First-principles data

SiBrN(CH₃)₂_ads → SiN(CH₃)₂_ads + Br_ads on silicon-terminated Mo₃Si(110) by harmonic transition-state theory on r2SCAN+rVV10//rev-vdW-DF2 (remark: the same calculation in rev-vdW-DF2 missed its lab check on barriers) -> 200 °C forward rate constant, log10(k/s⁻¹) 9.0, 300 °C forward rate constant, log10(k/s⁻¹) 9.9, 400 °C forward rate constant, log10(k/s⁻¹) 10.6, log10 of the site-normalized backward rate constant in s⁻¹ at unit coverages, 300 °C 11.1
gaseous SiI4, name: silicon tetraiodide by r2SCAN-D4//ωB97X-D3(BJ) (remark: this method's mean absolute error is over its lab check's limit) -> vertical ionization energy 8.84 eV
H-terminated Si₀.₅Ge₀.₅(100)-(2×1) (one H per dimer atom), BCl3 adsorbed, supercell area of 1.22 nm² by r2SCAN+rVV10 (remark: one random arrangement of the alloy) -> μ_cell(after adsorption) − μ_cell(before adsorption), positive for the positive end outward 0.01 e Å, zero-point vibrational energy correction to E_ads 0.01 eV, entropy change upon adsorption within the harmonic approximation, T = 250 °C, p = 1 bar -138 J/(mol K)
(010) 180° DW in polar Pca21-phase Zr₀.₉₆₄Si₀.₀₃₆O₂, inverted tetragonal order, polar layers lined up across the wall, wall region of Pbca type, single disorder realization, 168 sites by r2SCAN+rVV10 -> unit-cell edge a of a single domain 5.278 Å, lattice constant b (of a single domain) 5.059 Å, monodomain lattice parameter c 5.070 Å